Simulation summary

formula & case & functional & remark & net spin magnetic moment in charge state 0 [Bohr magnetons] \\
\hline
C dangling bond (backed by three Si, a C adatom on the hollow site) with added H near the interface of SiO2 on the polar faces of 4H-SiC (model 3) & 0.4 Å into a-SiO$_{2}$ from interface 1, SiO$_{2}$/4H-SiC(0001) (Si face) & HSE06 hybrid DFT & one site in one model & 0.00 \\